We ran rev-vdW-DF2 on CH₃O on CO/Mo(110) at a precoverage of 7.1 CO/nm² (1.12 nm² of surface per periodic cell) and found that its shortest O–Mo bond length between adsorbate and surface is 2.11 Å, its longest C-H bond length in the adsorbate is 1.10 Å and its C-O bond length of the adsorbed species is 1.47 Å.

When an In atom (bonded to 6 O; to 5 O without the defect; 3.84 Å from the defect) at an O vacancy holding one H (charge +1; as H on metal; the missing O was bonded to 1 In and 2 Ga; nearest metals Ga at 1.7 Å, Ga at 2.1 Å, In at 2.5 Å, Ga at 3.0 Å and Zn at 3.6 Å) in amorphous oxide with a metal composition of In:Ga:Zn = 3:2:1 is calculated with LAK on r2SCAN geometries (remark: such values missed their lab check, which had only other elements; a learned potential made the glass), the C_Q(¹¹⁵In) is -132 MHz.

When the reaction H2O* + O* → 2 OH* on Si-terminated HfSi(210) (axes b < c < a) is calculated with optB88-vdW//rev-vdW-DF2 (remark: not checked against measurements), the reaction energy relative to isolated adsorbed species, without coadsorbate interactions is 0.11 eV.

We ran r2SCAN+rVV10 on the reaction Si-H* + AlEt3 → Si-Et* + AlHEt2 (ligand's swap with surface hydrogen) on H:Si(100)-2×1 with both atoms of every dimer singly terminated (calculated in a cell of 1.18 square nanometers) (remark: its k-points omit Γ, so the gap may be too wide) and found that its highest occupied level of the slab relative to the vacuum level before the reaction is -5.25 eV, its slab ε_LUMO referenced to the vacuum level (before reaction) is -3.56 eV and its highest occupied orbital energy E_HOMO of the reacted slab (vacuum level at zero, any gaseous product desorbed) is -5.05 eV.

We ran hybrid DFT (HSE06) on the (Hᵢ + Va_Si) complex in 4H-CSi (P6₃mc, No. 186) (lowest-energy structure taken separately for each charge) (remark: not checked against measurements) and found that its minimum principal component of the elastic dipole tensor for q = 0 (positive = expansive) is 3.9 eV, its middle principal value of the elastic dipole tensor Pij at q = 0 (positive = expands the crystal) is 6.3 eV and its largest principal value of the elastic dipole tensor in charge state 0 (positive for lattice expansion) is 7.2 eV.

When an In atom (neighbours O at 2.02, 2.08, 2.14 and 2.27 Å; nearest metal In at 3.11 Å; 3.53 Å from the defect) at an O vacancy (charge +2; the missing O was bonded to 2 In and 2 Zn; nearest metals In at 2.0 Å, In at 2.2 Å, Zn at 2.6 Å, Zn at 2.9 Å and Zn at 3.1 Å) in amorphous oxide with a metal composition of In:Ga:Zn = 3:1:1 is calculated with LAK ΔSCF on r2SCAN geometries (remark: not checked against measurements; a learned potential made the glass; includes a lasting rearrangement of the glass; without the cell's charged background, about 0.2 eV higher per unit of positive charge), the In 3d core-level shift (CLS) from the mean In binding energy in the pristine film is 0.97 eV.

We ran RPBE on rescaled PBEsol geometries on atomic hydrogen adsorbed on the (110) surface of W (Im-3m, No. 229) (H adsorbed at the step and coordinated to 2 W in the edge row, on unreconstructed stepped (5 4 -1) with 11.6 Å terraces and steps parallel to [1-11], one H every 8.2 Å along the step) (remark: not checked against measurements) and found that its ΔE vs. lowest-energy terrace site is -0.26 eV.

We ran LAK on r2SCAN geometries on an O atom (bonded to 1 Ga and 3 Zn at 1.87 to 2.13 Å) in a-GaZnO (Ga:Zn = 1:1) (pristine, quenched model 5) (remark: such values missed their lab check; a learned potential made the glass) and found that its nuclear quadrupole coupling constant C_Q of ¹⁷O is -3.59 MHz.

We ran r2SCAN+rVV10 on r2SCAN geometries on the recoil ejection of CuH from the surface of clean Cu(110) + 1.4 H/nm² (kick along the outward normal to the group CuH as a whole with ligands that it shared with its neighbours, which has 7 Cu-Cu and 2 H-Cu bonds to the surface and whose Cu lies 0.51 Å below the highest atom, 0.72 nm² cell at 0 K) (remark: the same calculation in r2SCAN missed its lab check on differences between elements' cohesive energies) and found that its frozen-fragment dissociation energy for loss of neutral CuH is 4.57 eV.

When Ga-site Ge near the a-Al₂O₃/a-InGa₃Zn₂O₈ interface (a-InGa₃Zn₂O₈ side, 0.6 Å from interface 1, site with 4 O nearest neighbors) is calculated with hybrid DFT (HSE06) (remark: one site in one model; one charge is only metastable; the glass itself may hold the carrier; this method missed its lab check; includes rebonding), the configuration-coordinate difference ΔQ between the +1 and -1 charge states is 12.9 amu^½ Å.

When the reaction H2* → 2 H* on Ir(111) precovered with 7.8 Cl per nm² (1.03 nm² cell) is calculated with optB88-vdW//rev-vdW-DF2 (remark: the same calculation in rev-vdW-DF2 missed its lab check on clean surfaces' barriers; the search may have missed a lower arrangement of the layer; no saddle was found on the path; it binds differently on the clean surface; the clean surface's value is doubtful), the change in peak energy of the proposed reaction pathway from the clean surface, both referenced to the gas phase is 0.02 eV.

We ran r2SCAN+rVV10 on an Ag monomer on bare InAs(110) (remark: this method missed its lab check on barriers) and found that its lowest-barrier direction's hop activation energy is 0.228 eV.

We ran HSE06 on r2SCAN+rVV10 geometries on Si/Sn co-doped tetragonal ZrO₂ (P42/nmc) with 3.12% Si and 3.12% Sn on the cation sites (no applied stress, one SQS realization with cell contents Zr₃₀SiSnO₆₄) (remark: not checked against measurements) and found that its calculated energy gap (counting any defect levels) is 5.6 eV.

We ran HSE06 ΔSCF on r2SCAN geometries on a Ga atom (neighbours O at 1.82, 1.83 and 1.90 Å; H at 1.70 Å; nearest metal Zn at 3.08 Å; 1.7 Å from the defect) at an O vacancy holding one H (charge +1; as H on metal; the missing O was bonded to 1 Ga and 2 Zn; nearest metals Zn at 1.8 Å, Ga at 1.8 Å, Ga at 2.8 Å, Zn at 2.9 Å and Zn at 3.4 Å) in amorphous In-Ga-Zn oxide (In:Ga:Zn = 1:3:6) (remark: not checked against measurements; a learned potential made the glass; without the cell's charged background, about 0.2 eV higher per unit of positive charge) and found that its Ga 2p core-level shift (CLS) from the mean Ga binding energy in the pristine film is -0.13 eV.

We ran hybrid DFT (HSE06) on a S_O center in alpha-Al₂O₃ (R-3c, No. 167) (net charge +4, off-centre S in the optimised geometry, akin to an interstitial with an adjacent vacancy) and found that its S–Al distance for the 3rd nearest Al atom among the neighbors of S and of its initial site is 2.92 Å, its stretching constant k(S–Al) for the 3rd nearest Al among atoms neighboring S or its starting site is 1.6 eV/Å², its S–Al distance (4th nearest Al among the neighbors of S and of its original site) is 3.28 Å and its radial force constant for the 4th shortest S–Al contact (counting Al atoms neighbouring S or its unrelaxed site) is 1.1 eV/Å².

We ran PBEsol ΔSCF on r2SCAN+rVV10 geometries on a Ru atom (in O2Ru; bonded to 2 O, and to 2 Ti of the surface) of reacted RuO4 (split into ORu (on Ti) and 3 × O (on Ti)) on bare Ti(0001) surface (adsorbed at a surface density of 0.84 × 10¹⁴ per cm²) (remark: not checked against measurements; other products may be lower; less sure for a transition metal in a compound) and found that its XPS chemical shift of Ru 3d5/2 vs. Ru bonded to 4 O in RuO₄(g) (adsorbate-free surface work function added) is -11.26 eV.